Simulation summary

LiZn2GaSe4 (I-42m), Sn substituting for Ga, 1 in 4 by N12 (remark: doubtful: it includes the strain energy of another functional's geometry) -> substitution energy 1.43 eV
alpha-magnesium sesquicarbide, Pb incorporated on the Mg sublattice, 1/16 substitution by r2SCAN -> substitution energy 3.57 eV